The (0001) face of Rh$_{2}$In$_{3}$ intermetallic [P$\bar{3}$m1] (16.4 Å film) was studied in HSE06, where its near-Fermi-level density of states (DOS, window half-width ≈ 0.2 eV) equals 0.403 states/eV per atom.

Within r2SCAN, the (101) face of magnesium gold germanide (Mg$_{5}$Au$_{4}$Ge) [P4/mmm] (9.5 Å film) (remark: doubtful) is found to have a near-Fermi-level density of states (DOS, window half-width ≈ 0.2 eV) of 0.264 states/eV per atom.

Within r2SCAN, the (110) face of Y$_{2}$PtAg intermetallic [P4/mmm] (7.4 Å film) (remark: doubtful) is found to have a near-Fermi-level density of states (DOS, window half-width ≈ 0.2 eV) of 0.686 states/eV per atom.

MgY$_{5}$Sc$_{4}$ intermetallic [P4/mmm] was studied in HSEsol, where its near-Fermi-level density of states (DOS, window half-width ≈ 0.2 eV) equals 1.342 states/eV per atom.

Within MS0, the (10$\bar{1}$0) face of magnesium indium phosphide (MgIn$_{2}$P$_{2}$) [P6$_{3}$/mmc] (13.6 Å film) is found to have a near-Fermi-level density of states (DOS, window half-width ≈ 0.2 eV) of 0.418 states/eV per atom.

Within MGGAC, the (110) face of palladium boride (Pd$_{2}$B) [Pnnm] (3.5 Å film) is found to have a near-Fermi-level density of states (DOS, window half-width ≈ 0.2 eV) of 0.450 states/eV per atom.

Within r2SCAN, inverse Heusler Mn$_{2}$CoGa(110) (4.0 Å film) is found to have a near-Fermi-level density of states (DOS, window half-width ≈ 0.2 eV) of 0.649 states/eV per atom, a degree of spin polarisation around E$_{F}$ of -38.13 % and a highest spin magnetic moment among all atomic sites of 4.090 Bohr magnetons.

Within PBEsol, the (001) surface of LiCeSn2 [Cmcm] (6.8 Å film) is found to have a near-Fermi-level density of states (DOS, window half-width ≈ 0.2 eV) of 2.765 states/eV per atom, a degree of spin polarisation around E$_{F}$ of 74.51 % and a highest spin magnetic moment among all atomic sites of 0.697 Bohr magnetons.

Within GAM, the (100) face of RhCu$_{2}$In intermetallic [I$\bar{4}$m2] (5.8 Å film) is found to have a near-Fermi-level density of states (DOS, window half-width ≈ 0.2 eV) of 0.362 states/eV per atom.

The (11$\bar{2}$0) face of BaPdNiZn intermetallic [R3m] (8.6 Å film) was studied in PBEsol, where its near-Fermi-level density of states (DOS, window half-width ≈ 0.2 eV) equals 0.553 states/eV per atom.

Within HSE06, the (100) face of Pd$_{3}$In intermetallic [Pmmn] (9.2 Å film) is found to have a near-Fermi-level density of states (DOS, window half-width ≈ 0.2 eV) of 0.334 states/eV per atom.

The (100) face of VRh intermetallic [Cmmm] (17.3 Å film) was studied in vdW-DF, where its near-Fermi-level density of states (DOS, window half-width ≈ 0.2 eV) equals 1.110 states/eV per atom.

The (110) face of Ca$_{3}$Mg$_{2}$Ag intermetallic [P4/mmm] (10.5 Å film) was studied in r2SCAN, where its near-Fermi-level density of states (DOS, window half-width ≈ 0.2 eV) equals 0.834 states/eV per atom.

lanthanum rhodium nickel silicide (LaRhNiSi$_{2}$) [P4/nmm] was studied in WC, where its near-Fermi-level density of states (DOS, window half-width ≈ 0.2 eV) equals 0.413 states/eV per atom.

Within r2SCAN+rVV10, CoPt$_{2}$Ni intermetallic [I4/mmm] is found to have a near-Fermi-level density of states (DOS, window half-width ≈ 0.2 eV) of 0.900 states/eV per atom, a mean magnitude of the group velocity on the Fermi surface of 3.482 10⁵ m/s, a degree of spin polarisation around E$_{F}$ of -65.54 % and a highest spin magnetic moment among all atomic sites of 2.202 Bohr magnetons.

The (100) face of calcium aluminum fluoride (Ca$_{2}$AlF$_{8}$) [C2/m] (13.1 Å film) was studied in HISS, where its near-Fermi-level density of states (DOS, window half-width ≈ 0.2 eV) equals 0.444 states/eV per atom.

Within HSE06, a (101) film of Ta3B2 (about 9 Å thick) is found to have a near-Fermi-level density of states (DOS, window half-width ≈ 0.2 eV) of 0.333 states/eV per atom.

The (010) face of hafnium zirconium titanium nitride (HfZr$_{2}$TiN$_{2}$) [Amm2] (3.8 Å film) was studied in PBEsol, where its near-Fermi-level density of states (DOS, window half-width ≈ 0.2 eV) equals 0.904 states/eV per atom.

Hf2PSe [R3m] was studied in PBEsol, where its near-Fermi-level density of states (DOS, window half-width ≈ 0.2 eV) equals 0.605 states/eV per atom and its mean magnitude of the group velocity on the Fermi surface equals 4.773 10⁵ m/s.

RuRh$_{2}$Ga$_{3}$ intermetallic [P4/mmm] was studied in HSE06, where its near-Fermi-level density of states (DOS, window half-width ≈ 0.2 eV) equals 0.185 states/eV per atom.

The (001) face of scandium nickel aluminum silicide (Sc$_{2}$NiAl$_{4}$Si$_{2}$) [I4/mmm] (9.3 Å film) was studied in LDA, where its near-Fermi-level density of states (DOS, window half-width ≈ 0.2 eV) equals 0.674 states/eV per atom.

Within r2SCAN+rVV10, the (110) face of MgZrCo$_{2}$ intermetallic [Fm$\bar{3}$m] (4.3 Å film) is found to have a near-Fermi-level density of states (DOS, window half-width ≈ 0.2 eV) of 0.910 states/eV per atom.

La$_{2}$PTe(11$\bar{2}$0) [R3m] (17.0 Å film) was studied in PBEsol, where its near-Fermi-level density of states (DOS, window half-width ≈ 0.2 eV) equals 0.599 states/eV per atom.

Within MVS, the (101) face of AuAl intermetallic [I4/mcm] (10.5 Å film) is found to have a near-Fermi-level density of states (DOS, window half-width ≈ 0.2 eV) of 0.312 states/eV per atom.